L21 FeCo₂Ge, Ge-site Ga, on 1 of 8 sublattice sites by GGA-PBEsol -> density of states within about 0.4 eV of the Fermi level 1.051 states/eV per atom, spin polarisation near the Fermi level -63.88 %, net spin moment of the cell 43.62 μB, largest spin moment on one atom 2.821 μB
NbFeSe₂ in P2₁/c, monoclinic by HSE06+D3(BJ) -> density of states within about 0.4 eV of the Fermi level 0.169 states/eV per atom, spin polarisation near the Fermi level -20.18 %, largest spin moment on one atom 2.900 μB
SrAu₁₁Cu in P1̄, triclinic by r²SCAN (remark: doubtful) -> density of states within about 0.4 eV of the Fermi level 0.239 states/eV per atom
Sc2Ru3Co in R-3m by HSE -> density of states within about 0.4 eV of the Fermi level 0.470 states/eV per atom, spin polarisation near the Fermi level -19.64 %, largest spin moment on one atom 1.914 μB
SrMg6Ge2 in P4/mmm by HSE03 -> density of states within about 0.4 eV of the Fermi level 0.301 states/eV per atom
Sr₂Pt₅Ag₅ in Pmmm, orthorhombic by HSE -> density of states within about 0.4 eV of the Fermi level 0.270 states/eV per atom
Zr₃Co₈In in P3m1, trigonal, Co-site Fe (site 2 of 4), on 1 of 24 sublattice sites by r²SCAN -> density of states within about 0.4 eV of the Fermi level 0.971 states/eV per atom, spin polarisation near the Fermi level -42.75 %, net spin moment of the cell 32.71 μB, largest spin moment on one atom 2.840 μB
PdCu₆ in R3̄m, rhombohedral, neutral missing Pd atom, 28-site supercell by r²SCAN+rVV10 -> density of states within about 0.4 eV of the Fermi level 0.293 states/eV per atom
purple plague (AuAl₂) in Fm3̄m, cubic, Al-site Fe, on 1 of 16 sublattice sites by GGA-PBEsol -> density of states within about 0.4 eV of the Fermi level 0.360 states/eV per atom, spin polarisation near the Fermi level -8.76 %, net spin moment of the cell 2.711 μB, largest spin moment on one atom 2.875 μB
In₃Ga₃P₂Sb₄ in Cm, monoclinic, In-site Cd (site 1 of 3), on 1 of 9 sublattice sites by HSE12 -> density of states within about 0.4 eV of the Fermi level 0.115 states/eV per atom
Ta3Nb8 in C2/m, neutral Nb vacancy (next to 7 Nb and 1 Ta), 33-atom cell by rev-vdW-DF2 -> density of states within about 0.4 eV of the Fermi level 1.342 states/eV per atom
Hf₆PdIn₂ in P6̄2m, hexagonal, neutral Hf on the In site, 27-site supercell by r²SCAN -> density of states within about 0.4 eV of the Fermi level 0.832 states/eV per atom